Calculated properties

We ran one-shot HSE06 on r2SCAN+rVV10 orbitals and geometries on an unsupported (211) nanosheet comprising 5 cationic layers of antipolar Pbca-ZrO2 (indexed on a 10.1 × 5.3 × 5.1 Å cell, with 4 × (O replaced by NH) on each face per 91 Å² cell) (remark: this method missed its lab check; sensitive to the arrangement of H; the k-mesh can miss a band edge) and found that its ionisation energy (from the bulk band edge, mean of both faces) is 7.29 eV.

When a free-standing (100) film of 6 cation layers cut from rutile (P42/mnm) SnO2 (2×1 cell, with 3 HF taken up on each face per 30 Å² cell) is calculated with r2SCAN+rVV10 (remark: not checked against measurements; some molecules are loosely bound and turn easily; sensitive to the arrangement of H; the k-mesh can miss a band edge), the ionisation energy (mean of both faces) is 8.86 eV, the electron affinity (mean of both faces) is 6.62 eV and the theoretical band gap (counting any surface states) is 2.2 eV.

We ran one-shot HSE06 on r2SCAN+rVV10 orbitals and geometries on an unsupported 6-cation-layer (010) slab cleaved from ferroelectric o-ZrO2 (Pca21) (polar axis c, 2×1 cell, bare, doped with 1 Al for Zr and 1 interstitial H per 54 Å² cell, dopants in the second cation layer) (remark: not checked against measurements; the k-mesh can miss a band edge) and found that its ionisation energy (face near the dopants) is 8.61 eV, its ionisation energy (far face) is 8.78 eV, its electron affinity (face near the dopants) is 3.71 eV, its electron affinity (far face) is 3.88 eV and its theoretical band gap (counting any surface states) is 4.9 eV.

We ran r2SCAN+rVV10 on a free-standing (112) slab of tetragonal (P42/nmc) HfO2 with 8 cation layers (indexed on a 3.6 × 3.6 × 5.2 Å cell, at +3% biaxial strain, bare) (remark: the same calculation in HSE06 missed its lab check; it may have no barrier to the lower form; only metastable; the k-mesh can miss a band edge) and found that its ionisation energy (from the bulk band edge, mean of both faces) is 6.29 eV.

When a β-Ga2O3 film (C2/m phase, (-201) orientation, free-standing, 4 cation layers) (indexed on a 12.2 × 3.0 × 5.8 Å cell, bare) is calculated with HSE06 on r2SCAN+rVV10 geometries (remark: this method missed its lab check; the k-mesh can miss a band edge), the ionisation energy (from the bulk band edge, mean of both faces) is 8.90 eV.

When an m-Hf0.5Zr0.5O2 (-111) slab in vacuum (P21/c, 6 cation layers) (Hf and Zr in alternate planes, with 2 H2O taken up on each face, doped with 2 Y for Hf and 1 O vacancy per 44 Å² cell, dopants in the outermost cation layer at the face with the higher vacuum level before doping) is calculated with one-shot HSE06 on r2SCAN+rVV10 orbitals and geometries (remark: not checked against measurements; sensitive to the arrangement of H; the k-mesh can miss a band edge), the ionisation energy (face with the higher vacuum level before doping) is 5.88 eV, the ionisation energy (face with the lower vacuum level before doping) is 7.31 eV, the electron affinity (face with the higher vacuum level before doping) is 0.76 eV, the electron affinity (face with the lower vacuum level before doping) is 2.20 eV and the theoretical band gap (counting any surface states) is 5.1 eV.

When a free-standing (101) slab of tetragonal (P42/nmc) Hf0.5Zr0.5O2 with 5 cation layers (indexed on a 3.6 × 3.6 × 5.2 Å cell, Hf and Zr in alternate planes, with 4 × (O replaced by NH) on each face per 45 Å² cell) is calculated with r2SCAN+rVV10 (remark: not checked against measurements; sensitive to the arrangement of H; the k-mesh can miss a band edge), the ionisation energy (face with the lower vacuum level) is 5.36 eV and the theoretical band gap (counting any surface states) is 4.1 eV.

We ran r2SCAN+rVV10 on an unsupported 6-cation-layer (100) slab cleaved from ferroelectric o-HfO2 (Pca21) (polar axis c, 1×2 cell, bare, doped with 1 Y for Hf and 1 interstitial H per 51 Å² cell, dopants in the second cation layer) (remark: not checked against measurements; includes a move of the H to the surface; the k-mesh can miss a band edge) and found that its ionisation energy (face near the dopants) is 6.10 eV, its ionisation energy (far face) is 7.67 eV, its electron affinity (face near the dopants) is 2.60 eV, its electron affinity (far face) is 4.17 eV and its theoretical band gap (counting any surface states) is 3.5 eV.

When an unsupported (001) nanosheet comprising 6 cationic layers of antipolar Pbca-Hf0.5Zr0.5O2 (indexed on a 10.0 × 5.2 × 5.1 Å cell, Hf and Zr in alternate planes, bare, doped with 1 Ge for Hf per 53 Å² cell, dopants in the middle layers) is calculated with r2SCAN+rVV10 (remark: not checked against measurements; the k-mesh can miss a band edge), the ionisation energy (face with the higher vacuum level) is 7.14 eV, the ionisation energy (face with the lower vacuum level) is 7.03 eV, the electron affinity (face with the higher vacuum level) is 3.20 eV, the electron affinity (face with the lower vacuum level) is 3.09 eV and the theoretical band gap (counting any surface states) is 3.9 eV.

When a free-standing (101) slab of tetragonal (P42/nmc) ZrO2 with 6 cation layers (indexed on a 3.6 × 3.6 × 5.2 Å cell, bare, doped with 1 Ce for Zr per 45 Å² cell, dopants in the second cation layer) is calculated with r2SCAN+rVV10 (remark: not checked against measurements; the k-mesh can miss a band edge), the ionisation energy (face near the dopants) is 7.15 eV, the ionisation energy (far face) is 7.14 eV, the electron affinity (face near the dopants) is 5.03 eV, the electron affinity (far face) is 5.02 eV and the theoretical band gap (counting any surface states) is 2.1 eV.

When an unsupported 6-cation-layer (100) slab cleaved from ferroelectric o-HfO2 (Pca21) (polar axis c, 1×2 cell, bare, doped with 1 Ca for Hf and 1 O vacancy per 51 Å² cell, dopants in the outermost cation layer) is calculated with one-shot HSE06 on r2SCAN+rVV10 orbitals and geometries (remark: not checked against measurements; the doped film is only metastable; the k-mesh can miss a band edge), the ionisation energy (face near the dopants) is 7.55 eV, the ionisation energy (far face) is 8.45 eV, the electron affinity (face near the dopants) is 2.29 eV, the electron affinity (far face) is 3.19 eV and the theoretical band gap (counting any surface states) is 5.3 eV.

We ran one-shot HSE06 on r2SCAN+rVV10 orbitals and geometries on an isolated slab of 6 cation layers cleaved from bulk rutile TiO2 (P42/mnm) along the (110) plane (2×1 cell, bare, doped with 1 Mg for Ti and 1 O vacancy per 38 Å² cell, dopants in the second cation layer) (remark: not checked against measurements; the k-mesh can miss a band edge) and found that its ionisation energy (face near the dopants) is 7.52 eV and its ionisation energy (far face) is 8.28 eV.

When a freestanding GeO2 thin film with (110) surfaces and 2 cation layers derived from the orthorhombic α-PbO2-type structure (Pbcn) (indexed on a 4.3 × 5.3 × 4.8 Å cell, bare) is calculated with HSE06 on r2SCAN+rVV10 geometries (remark: not checked against measurements; the k-mesh can miss a band edge), the ionisation energy (mean of both faces) is 8.94 eV, the electron affinity (mean of both faces) is 5.01 eV and the theoretical band gap (counting any surface states) is 3.9 eV.

When an m-Hf0.5Zr0.5O2 (001) slab in vacuum (P21/c, 6 cation layers) (Hf and Zr in alternate planes, 2×1 cell, bare, doped with 1 La for Hf and 1 interstitial H per 53 Å² cell, dopants in the middle layers) is calculated with r2SCAN+rVV10 (remark: not checked against measurements; the k-mesh can miss a band edge), the ionisation energy (face with the higher vacuum level before doping) is 7.60 eV, the ionisation energy (face with the lower vacuum level before doping) is 7.35 eV, the electron affinity (face with the higher vacuum level before doping) is 3.73 eV, the electron affinity (face with the lower vacuum level before doping) is 3.48 eV and the theoretical band gap (counting any surface states) is 3.9 eV.